- SrAl2As2 (space group P63/mmc): r2SCAN with the gap of HSE06, with independent particles extinction coefficient κ of the film at a wavelength of 365 nm 1.74, real part of the film's complex refractive index at 365 nm 4.27
- SrV2O5 (space group Pmmn): r2SCAN+U with the gap of HSE06, with independent particles extinction coefficient κ of the film at a wavelength of 365 nm 0.05, real part of the film's complex refractive index at 365 nm 2.19